1. rhombohedral PtS$_2$ (platinum disulphide) (space group R$\bar{3}$m), ε$_{biax}$ = -1.2% in the (0001) plane: rev-vdW-DF2 ε$_{zz}$ (z normal to the (0001) plane) 1.866 %
2. tetragonal BaEu$_4$Ca (space group P4/mmm): PBEsol+U electronic DOS in a window of about ±0.2 eV centered on the Fermi energy 1.332 states/eV per atom, spin polarisation in the vicinity of the Fermi level 28.25 %, maximum local spin moment 6.899 μ_B